* Mn3SeO6 (R3): DFT-PBEsol atomic volume 10.7 Å3/atom
* 2H-SiGe: DFT (LDA) bulk modulus B 86 GPa
* Li2AgAuPd2O4 (Pmm2), -1% (100) biaxial strain: DFT-PBE (remark: doubtful: the gap is so narrow that the bands may be inverted) electron effective mass 0.86 mₑ
* RuCuAl4 (P4/mmm), -1% (001) biaxial strain: MACE-MPA-0 (machine-learned potential) atomic volume 16.3 Å3/atom